Computed values

| compound | space group | system | theory | remark | result |
|---|---|---|---|---|---|
| orthorhombic GeS | - | Ga_{Ge} defect | HSE06 hybrid DFT | - | transition level above valence band (+1/0) 0.45 eV; transition level below conduction band (+1/0) 1.24 eV; transition level above valence band (0/-1) 0.69 eV; transition level below conduction band (0/-1) 1.00 eV |
| GaN | - | Mg_{Ga}–Li_{Ga} | r2SCAN meta-GGA | - | transition level above valence band (-1/-2) 0.58 eV; transition level above valence band (-2/-3) 1.46 eV |
| La₄Si₂O₇S₃ | I4₁/amd | S_{Si} defect | r²SCAN with HSE06 band edges | further charges may be stable | transition level above valence band (+2/0) 1.47 eV; transition level below conduction band (+2/0) 2.28 eV |
| double perovskite Ba2MgWO6 | Fm-3m | W vacancy | HSE06 hybrid DFT | - | transition level above valence band (-2/-6) 2.81 eV; transition level below conduction band (-2/-6) 1.51 eV |
| marcasite FeS2 | Pnnm | Fe vacancy | r²SCAN with HSE06 band edges | further charges may be stable | transition level above valence band (-1/-2) 1.15 eV; transition level below conduction band (-1/-2) 1.08 eV |
| Sr2BiV3O11 | P-1 | La on Sr's site, site 2i at 0.15 0.25 0.48 | r²SCAN with HSE06 band edges | further charges may be stable | transition level above valence band (+1/0) 2.96 eV; transition level below conduction band (+1/0) 1.09 eV |
| CuAlTeS | Cc | Te_{S} defect | DD-RSH-CAM | further charges may be stable | transition level above valence band (0/-2) 2.93 eV; transition level below conduction band (0/-2) 0.05 eV |
| HfSnO₄ | Cmmm | Snᵢ defect | HSE06 hybrid DFT | further charges may be stable | transition level above valence band (+4/+2) 2.87 eV; transition level below conduction band (+4/+2) 1.25 eV; transition level above valence band (+2/0) 3.75 eV; transition level below conduction band (+2/0) 0.37 eV |